## NaCu(CN)<sub>2</sub> (C2/m)
r²SCAN results
magnetization M: 0.00 μB per atom

## Ba<sub>2</sub>MgBiN (barium magnesium bismuth nitride) (P4/mmm)
r²SCAN+rVV10 results
magnetization M: 0.00 μB per atom

## Cs<sub>5</sub>GdS<sub>4</sub> (cesium gadolinium sulfide) (Pmmn)
PBE results
magnetization M: 0.70 μB per atom

## Al<sub>2</sub>(BO<sub>3</sub>)F<sub>3</sub> (P321)
r²SCAN results
magnetization M: 0.00 μB per atom

## Na<sub>2</sub>LaYS<sub>4</sub> (sodium lanthanum yttrium sulfide) (R-3m)
r²SCAN+rVV10 results
magnetization M: 0.00 μB per atom

## potassium antimony hexafluoride (P-31c)
HSE06 results
magnetization M: 0.00 μB per atom

## dipotassium hexaiodorhenate (P2<sub>1</sub>/c)
r²SCAN+rVV10 results
magnetization M: 0.00 μB per atom

## CaZrSi<sub>2</sub>O<sub>7</sub> (C2)
PBE results
magnetization M: 0.00 μB per atom

## Fe2O3 (Imma)
r²SCAN+U results
magnetization M: 0.50 μB per atom
measured: Fe2O3 (γ): saturation moment per atom 0.48 μB (0 K)

## Cs2RbTaS4 (P212121)
HSE06 results
magnetization M: 0.00 μB per atom

## Na<sub>2</sub>CuV<sub>2</sub>F<sub>14</sub> (sodium copper vanadium fluoride) (C2)
r²SCAN+U+rVV10 results
magnetization M: 0.00 μB per atom

## Zr<sub>5</sub>Pb<sub>3</sub>C (zirconium lead carbide) (P6<sub>3</sub>/mcm)
PBE results
magnetization M: 0.00 μB per atom